Calculated properties

W<sub>3</sub>MoS<sub>4</sub>Te<sub>4</sub> (Cm, #8), isolated sheet, thickness of 2 layers / rVV10 / VBM depth below vacuum 5.09 eV
Cd<sub>3</sub>Zn<sub>2</sub>S<sub>3</sub>Te<sub>2</sub> (010) surface (Cm, #8), d<sub>slab</sub> = 6.3 Å / DFT-r2SCAN / VBM depth below vacuum 5.84 eV
YZnAsO (11-20) surface (R-3m, #166), d<sub>slab</sub> = 7.8 Å / r2SCAN+D3(BJ)-ATM / VBM depth below vacuum 4.28 eV
Fr<sub>2</sub>Tl<sub>3</sub>I<sub>5</sub> (010) surface (C2/m, #12), d<sub>slab</sub> = 7.6 Å / HSEsol / VBM depth below vacuum 5.23 eV